First-principles data

P-for-Si substitution near the Si₃N₄/Si(001) interface, z = 1.2 Å into Si, with z = 0 at interface 1; HSE (remark: one site in one model; shallow levels aren't counted); charge state stable for all Fermi levels in the Si band gap 1 e
In at the CSL interface of Cu(111) with two graphene layers, interfacial area of 0.66 nm² per solute, 12:13 surface-cell matching, rotated 16.1°, strains of -1.5% and -1.5% applied to the graphene; rev-vdW-DF2 (remark: the same calculation in r2SCAN missed its lab check; an idealized interface, with no sites tried inside the graphene); Rice-Wang change in work of separation per solute atom, solute on the Cu fracture surface (negative if embrittling) -0.23 eV
surface reaction Hf(NH₃)Br₃_ads → Hf(NH₂)Br₃_ads + H_ads on HfN(100), Hf/N termination; harmonic transition-state theory on optB88-vdW//rev-vdW-DF2 (remark: the same calculation in rev-vdW-DF2 missed its lab check on barriers; the barrier may be too low, as DFT didn't follow the whole path); log10 of the forward rate coefficient in s⁻¹ at 200 °C 10.6; log10 of the forward rate coefficient in s⁻¹ at 300 °C 10.9; log10 of the forward rate coefficient in s⁻¹ at 400 °C 11.1; log10(k_rev/s⁻¹) at 300 °C, per site at unit coverages -5.3
RuOF₄(ads) → RuOF₃(ads) + F(ads) on Ru(0001) at a B precoverage of 23.6 nm⁻², supercell area of 1.02 nm²; harmonic transition-state theory on optB88-vdW//rev-vdW-DF2 (remark: the same calculation in rev-vdW-DF2 missed its lab check on clean surfaces' barriers; it may split as it lands; the layer has a lower arrangement that the search missed; the search may have missed a lower arrangement of the layer; may be too fast, as any rise to the separated fragments isn't counted); log10 of the forward rate coefficient in s⁻¹ at 200 °C 10.2; log10 of the forward rate coefficient in s⁻¹ at 300 °C 10.6; log10 of the forward rate coefficient in s⁻¹ at 400 °C 10.9
AlHCl(a) → AlH(a) + Cl(a) on the Al-terminated (100) face of NiAl; harmonic transition-state theory on rev-vdW-DF2 (remark: this method missed its lab check on barriers; an earlier saddle may be higher); log10 of the forward rate coefficient in s⁻¹ at 200 °C 9.5; log10 of the forward rate coefficient in s⁻¹ at 300 °C 9.9; log10 of the forward rate coefficient in s⁻¹ at 400 °C 10.2; log10(k_rev/s⁻¹) at 300 °C, per site at unit coverages 7.1
β-Si3N4(0001) with 6.0 NH2 and 6.0 NH per nm², band of the antisymmetric Si-Cl stretch of Cl bonded to Si (mixed with the symmetric Si-N stretch of NH bonded to two Si; 2 modes per cell) at the reacting site after the step N-H* + SiCl4 → N-SiCl3* + HCl, 1.5 nm² cell; r2SCAN+rVV10 (remark: the product may have lower forms; less sure, as it couples to atoms that were held); assigned motion's contribution to the vibrational band 64 %
non-crystalline In-Ga oxide of metal composition In:Ga = 1:2, O atom (bonded to 2 In and 2 Ga at 1.85 to 2.26 Å), melt-quench model no. 8, without defects; r²SCAN (remark: such values missed their lab check; a learned potential made the glass); ¹⁷O NMR quadrupolar coupling parameter C_Q 2.98 MHz; asymmetry parameter η of the electric field gradient tensor 0.25
amorphous mixed oxide of indium, gallium and zinc in the atomic proportions 3:2:1, Zn atom (bonded to 4 O; 3.69 Å from the defect) at interstitial H (charge -1; as a hydroxyl; nearest metals Ga at 2.3 Å, In at 2.5 Å, Ga at 2.5 Å, In at 2.6 Å and In at 2.9 Å); HSE06 on r2SCAN geometries (remark: such values missed their lab check; a learned potential made the glass; metals trap two of the electrons, and in HSE06 such forms are almost never as stable as charge +1; includes a lasting rearrangement of the glass); C_Q (e²qQ/h) of ⁶⁷Zn -8.8 MHz
IrSi (Pnma), dissolved Rh, rich limits set by the pure elements or spontaneous vacancies, ignoring other compounds; PBEsol on r2SCAN geometries (remark: not checked against measurements); equilibrium Ea for interstitial diffusion from the ground-state site, Ir-rich 3.71 eV; equilibrium Ea for interstitial diffusion from the ground-state site, Si-rich 5.16 eV
one He atom on free-standing graphene with a trivacancy, at the maximum of the minimum-energy path through the sheet; rev-vdW-DF2 on r2SCAN+rVV10 geometries (remark: the spin state depends on the k-mesh); total spin magnetic moment 1 μ_B
interstitial Ir in a-Si:H with 10 at.% H, net charge -1, Fermi energy at midgap, cell average over ground-state sites; DD-PBE0 on r2SCAN geometries (remark: not checked against measurements; a learned potential made the glass; the glass settled further in some cells); incorporation energy relative to an isolated Ir atom -8.07 eV
amorphous mixed oxide of indium, gallium and zinc in the atomic proportions 1:3:2, O atom (neighbours Zn at 1.89 Å (which has 4 O), Zn at 1.98 Å (4 O), In at 2.04 Å (5 O)), pristine, quenched model 8, 1 eV broadening, energies calibrated against the measured ZnO peak; r2SCAN with a full core hole (remark: such values missed their lab check; a learned potential made the glass); O K-edge absorption onset at a cross section of 0.25 Mb 531.19 eV; O K-edge XAS centroid (528–548 eV) 538.57 eV; O K-edge XAS peak position (1st of 3 peaks) 533.8 eV; energy of the 2nd of 3 peaks in the O K-edge XANES 537.3 eV; photon energy at the 3rd of 3 O K-edge absorption maxima 540.5 eV
gas-phase ion-pair formation e⁻ + La(OEt)3 → La(OEt)2⁺ + OEt⁻ + e⁻; r2SCAN-D4//ωB97X-D3(BJ) (remark: not checked against measurements); thermodynamic threshold (T = 0 K) 7.57 eV
amorphous In-Zn oxide (In:Zn = 5:1), O atom (bonded to 3 In and 1 Zn at 1.94 to 2.27 Å), defect-free, quenched sample 7; r²SCAN (remark: such values missed their lab check; a learned potential made the glass); ¹⁷O NMR quadrupolar coupling parameter C_Q -2.95 MHz; asymmetry parameter η of the electric field gradient tensor 0.40
amorphous Si2N2O, reaction Si-O + CH3OH → Si-OCH3 + H-O of one molecule with one Si-O bond, at one 1.64 Å bond picked as typical, with the attacked Si bonded to 1 O and 3 N, and the leaving O to 2 Si at an angle of 128° to the bond, at the transition state; r2SCAN+rVV10 (remark: a learned potential made the glass; the attacked bond doesn't fully break); attacked-Si Bader charge 3.09 e; q_Bader(leaving O) -1.53 e; net atomic charge of the molecule's O from Bader analysis -1.34 e; Bader charge of the transferred hydrogen 0.64 e
gas-phase dissociation Y(NH2)(NMe2)2 → Y(NH2)(NMe2) + NMe2; B2GP-PLYP-D3(BJ)//ωB97X-D3(BJ) (remark: not checked against measurements); dissociation energy at 0 K 3.61 eV
monoclinic HfO2(010) between TiN(001) electrodes with 3.7 more O per nm², Ti atom (bonded to 1 H at 1.97 Å and 5 N at 2.02 to 2.17 Å; bonded to the added H; 4.1 Å into the electrode from the electrode's other outer plane) at interstitial H (2.7 Å into the electrode from the electrode's outer plane) in a stack; PBEsol ΔSCF on r2SCAN geometries (remark: atoms' shifts narrowly missed their lab check; one small model of the interface); Ti 2p3/2 core-electron binding energy (CEBE) from the Fermi level, with one-line calibration to experiment 455.26 eV; ΔEB(Ti 2p) relative to the electrode-interior average without the defect -0.17 eV; initial-state contribution to the Ti 2p core-level shift relative to the mean line position inside the electrode without the defect -0.18 eV; total minus initial-state Ti 2p core-level shift, both measured from the mean line inside the electrode in the defect-free model 0.01 eV
reaction Ta(NH2)Cp(CO)2* → Ta(NH2)Cp(CO)* + CO* on N-terminated ε-TaN(10-11); harmonic transition-state theory on optB88-vdW//rev-vdW-DF2 (remark: the same calculation in rev-vdW-DF2 missed its lab check on barriers); log10 of the forward rate coefficient in s⁻¹ at 200 °C 9.6; log10 of the forward rate coefficient in s⁻¹ at 300 °C 10.2; log10 of the forward rate coefficient in s⁻¹ at 400 °C 10.6; log10(k_rev/s⁻¹) at 300 °C, per site at unit coverages 6.0
Mn substituting for Al at the IrAl(110)/Ta-terminated WC-type TaN(0001) coincidence interface, areal solute density 1/1.14 nm⁻², commensurate 9:16 surface cells, θ = 5.9°, ε(TaN) = -0.4%, -4.2%; r²SCAN (remark: not checked against measurements; an idealized interface, with no sites tried inside the TaN); energy change on moving the solute from a substitutional site in bulk IrAl to the most stable segregation site 0.15 eV
wurtzite AlN, Hf-for-Al substitution neighboring an Y-for-Al substitution (Hf_Al–Y_Al), charge -1, spin 1, about Cs symmetry, nucleus: Al with 4 N at 1.88 to 1.90 Å, 5.44 Å from the atom with the most spin, mean of 2 alike; HSE (remark: the isotropic part lacks core polarization); a_iso(²⁷Al) 7.20 MHz; ²⁷Al dipolar hyperfine coupling b (A∥ = a_iso + 2b) 0.42 MHz
diffusion of the interstitial B along the (101)[010] symmetric tilt grain boundary in θ-CuAl2; GGA-PBEsol (remark: not checked against measurements; a lower structure of the clean boundary exists); E_segr vs the same defect in bulk CuAl₂ (<0 = bound) -0.38 eV
amorphous In-Ga oxide (In:Ga = 2:1), O atom (of a hydroxyl; neighbours Ga at 1.90 Å (which has 5 O), In at 2.08 Å (5 O); H at 0.987 Å; 0.99 Å from the defect) at interstitial H (charge +1; as a hydroxyl; nearest metals Ga at 2.5 Å, In at 2.7 Å, In at 2.8 Å, Ga at 3.1 Å and In at 3.1 Å); r2SCAN with half a core hole (remark: such values missed their lab check; a learned potential made the glass; includes a lasting rearrangement of the glass); defect-induced shift of the same atom's O K-edge onset 1.66 eV; O K-edge XAS spectral centroid relative to that of the same atom in the absence of the defect 1.55 eV
amorphous mixed oxide of indium, gallium and zinc in the atomic proportions 1:3:6, Zn atom (bonded to 4 O; 3.33 Å from the defect) at an O vacancy with one H 3.6 Å away (charge -1; as H on metal; the missing O was bonded to 4 Zn; the metals nearest to the vacant site are Zn at 1.6 Å, In at 1.6 Å, Zn at 1.9 Å, Zn at 3.3 Å and Zn at 3.5 Å); LAK on r2SCAN geometries (remark: such values missed their lab check; a learned potential made the glass; metals trap two of the electrons, and in HSE06 such forms are almost never as stable as charge +1; the sign means little, as η is near 1); C_Q (e²qQ/h) of ⁶⁷Zn 28.4 MHz
gaseous SiBr3NHC(CH3)3; ωB97X-D3(BJ); total dipole moment 3.03 D